DFT results

Calculations on Hf9Nb (space group P-6m2) (at 10 GPa) with revTPSS yield a DOS near E_F (about ±0.2 eV) of 0.956 states/eV per atom.

With LDA, we obtain for D022 VAl3 (space group I4/mmm) (+2.4% biaxial strain in the (001) plane) a DOS near E_F (about ±0.2 eV) of 0.265 states/eV per atom, a mean carrier speed at the Fermi energy of 1.917 10⁵ m/s, an E_strained − E_unstrained of 15.74 meV atom⁻¹ and a mean in-plane stress σ_∥ (positive = tensile) of 7.125 GPa.

With GGA-PBEsol, we obtain for MgYLuGe2 (space group Cmmm) a DOS near E_F (about ±0.2 eV) of 0.275 states/eV per atom.

Calculations on Ni3PdSi4 (space group Pm) (+2.4% uniaxial strain along [010]) with GGA-PBE yield a DOS near E_F (about ±0.2 eV) of 0.267 states/eV per atom.